Computed values

- Ir(111) on ZrO2(111) (baddeleyite structure): r2SCAN+rVV10 interlayer distance at the interface 1.87 angstrom